C₁₇H₁₁CoN₃O₄ (Pc) by r²SCAN+rVV10 → N 2p orbital occupancy per atom 3.4, occupied N 2p band centre relative to the VBM -5.25 eV, H 1s orbital occupancy per atom 0.6, occupied H 1s band centre relative to the VBM -6.73 eV
Hf2Cu7 (C2/m) by r2SCAN meta-GGA → Hf 5d orbital occupancy per atom 3.3, hafnium 5d band centre (filled states only, Fermi level at zero) -2.60 eV, Cu 3d orbital occupancy per atom 9.7, copper 3d band centre (filled states only, Fermi level at zero) -3.41 eV